Hf on Ni's site in Ni2Si (Pnma) (the lowest of the inequivalent sites) was studied in PBEsol on r2SCAN geometries (remark: not checked against measurements), where its solution energy of Hf relative to bulk Hf and bulk Ni equals 1.02 eV. Within r2SCAN meta-GGA, the recoil ejection of TiH from the surface of clean TiN(100) surface after addition of 5.6 H/nm² (kick along the outward normal to the group TiH as a whole, which has 4 Ti-N and 1 Ti-H bonds to the surface and whose Ti lies 2.19 Å below the highest atom, 0.71 nm² cell at 0 K) (remark: not checked against measurements) is found to have a neutral TiH removal energy at frozen geometry of 7.80 eV.